First-principles data

BiCsPb3 (space group I4mm, #107); r²SCAN, with independent particles; film's extinction coefficient k at 193 nm 1.58; film's refractive index n at 193 nm 0.49; thickness for an optical density of 3 at 193 nm 75 nm